First-principles data

| Compound | Case | Method | Remark | Net Rh growth per cycle (100 °C) [atoms/nm²] | Net Rh growth per cycle (200 °C) [atoms/nm²] | Net Rh growth per cycle (300 °C) [atoms/nm²] | Net Rh growth per cycle (400 °C) [atoms/nm²] |
|---|---|---|---|---|---|---|---|
| thermal-mode ALD Rh on Rh(111) (precursor: Rh(CH$_{2}$CHCH$_{2}$)$_{3}$, co-reactant: N$_{2}$H$_{4}$) | doses: 10 Pa for 2 s then 100 Pa for 10 s, with 5 s purges | a mean-field microkinetic model on RPBE//rev-vdW-DF2 (worse than guessing on published processes) | this model missed its lab check; the model has no sink for the precursor's carbon, so any that stays limits growth; no growth of Rh; that may be false, as this functional puts deposition too far uphill | 0.00 | 0.00 | 0.00 | 0.00 |